First-principles data

Within r²SCAN, O5 P1 Pd1 Sr1 in #15 is found to have a magnetic moment of 0.00 μB/atom.

Within r²SCAN, Mg16CoAl12 in Cm is found to have a magnetic moment of 0.00 μB/atom.

Within r²SCAN, S1 Y6 Zn2 in #14 is found to have a magnetic moment of 0.22 μB/atom.

In1 La2 Y2 in #166 was studied in r²SCAN, where its magnetic moment equals 0.00 μB/atom.

Within r²SCAN, Al1 In1 Ti2 in #123 is found to have a magnetic moment of 0.00 μB/atom.

Within r²SCAN, C1 Cu1 Na2 O7 P1 in #11 is found to have a magnetic moment of 0.00 μB/atom.

Within r²SCAN, CrFeP in Pnma is found to have a magnetic moment of 0.00 μB/atom.

O1 Pd1 Ti3 in #221 was studied in r²SCAN, where its magnetic moment equals 0.20 μB/atom.